Calculated properties

ClCsF₂ (R-3m, No. 166) / PBEsol (remark: doubtful) / orientationally averaged effective hole mass (harmonic average) 3.966 m_e
magnesium dicarbide (MgC₂) (C2/m, No. 12) / MS2 / orientationally averaged effective hole mass (harmonic average) 1.489 m_e
SrMgO4 (C2), +1% biaxial strain in the (100) plane / AM05 / orientationally averaged effective hole mass (harmonic average) 1.893 m_e
lithium metaaluminate (LiAlO₂) (P6₃/mmc, No. 194) / PBEsol+D3 / orientationally averaged effective hole mass (harmonic average) 1.128 m_e
AlCu₂InO₄ (P2/m, No. 10) / LDA / orientationally averaged effective hole mass (harmonic average) 1.100 m_e
Ca₂MoN₄Sr (Pmn2₁, No. 31), P = 4 GPa / N12 / orientationally averaged effective hole mass (harmonic average) 2.352 m_e
C₈H₈Br₄ (P2₁/c, No. 14), under biaxial strain of +2.25% in the (001) plane, other dimensions fixed / r2SCAN+D3(BJ) / orientationally averaged effective hole mass (harmonic average) 1.645 m_e / E_strain 0.945 meV atom⁻¹ / average of the two in-plane principal stresses (tension taken as positive) 0.478 GPa
AgF₆Ti (P-1, No. 2) / r2SCAN / orientationally averaged effective hole mass (harmonic average) 2.168 m_e / maximum spin magnetic moment on a single atom 0.652 μB
BBe₂HO₃ (R-3c, No. 167), (0001) biaxial strain, ε = +3% / mTASK / orientationally averaged effective hole mass (harmonic average) 1.742 m_e
Cl₁₂NiTa₂ (P-1, No. 2), uniaxial ε_[100] = -3.6%, ε_⊥ = 0 / rVV10 (remark: doubtful) / orientationally averaged effective hole mass (harmonic average) 3.538 m_e
C₁₆H₄₈Ge₄Ga₂P₂ (P-1, No. 2) / SOGGA (remark: doubtful) / orientationally averaged effective hole mass (harmonic average) 3.926 m_e
Pb₂SSe₃Sn₂ (P3m1, No. 156), P = 1.5 GPa / TASK / orientationally averaged effective hole mass (harmonic average) 0.309 m_e
Cd₄MgS₄Te (I-4m2, No. 119) / TASK (remark: doubtful) / orientationally averaged effective hole mass (harmonic average) 0.604 m_e
anti-Ruddlesden–Popper As₂Ca₄O, (100) biaxial strain, ε = +1.5% / GLLB-SC / orientationally averaged effective hole mass (harmonic average) 0.419 m_e
BaBi₂HfO₆ (R3, No. 146), [0001], [1-100] shear strain component = +1.5% / r2SCAN (remark: doubtful) / orientationally averaged effective hole mass (harmonic average) 2.071 m_e
B₂NP (Pm, No. 6) / r2SCAN+rVV10 / orientationally averaged effective hole mass (harmonic average) 1.244 m_e / total energy with respect to the Amm2-ordered phase 9.693 meV atom⁻¹
Al₂Ba₂O₅ (P4/mmm, No. 123) / HSE06 (remark: doubtful) / orientationally averaged effective hole mass (harmonic average) 1.002 m_e
HfZrPdS6 (P1), -1% biaxial strain in the (010) plane / r2SCAN (remark: doubtful) / orientationally averaged effective hole mass (harmonic average) 1.115 m_e
CS2 (P42/mnm) / r2SCAN+D3(BJ) (remark: doubtful) / orientationally averaged effective hole mass (harmonic average) 0.977 m_e
Cd₄OS₃ (Pmn2₁, No. 31), uniaxial ε_[100] = +3%, ε_⊥ = 0 / r2SCAN / orientationally averaged effective hole mass (harmonic average) 0.414 m_e / uniaxial stress (tension positive) 2.691 GPa
gallium(III) phosphate (GaPO₄) (C2/m, No. 12), in the GaVO₄ lattice / r2SCAN / orientationally averaged effective hole mass (harmonic average) 2.674 m_e
lithium metatantalate (LiTaO₃) (Cmmm, No. 65) / r2SCAN / orientationally averaged effective hole mass (harmonic average) 2.026 m_e
cuprite dicopper oxide, [110], [001] shear strain component = +6.75% / BEEF-vdW / orientationally averaged effective hole mass (harmonic average) 0.577 m_e / E_strain 1.985 meV atom⁻¹ / σ_shear 0.716 GPa; vs experimental value: unstrained Cu2O (Pn-3m): hole mass 0.61 m_e
Sn2PtS3Se3 (P3m1) / SCAN+rVV10 / orientationally averaged effective hole mass (harmonic average) 1.251 m_e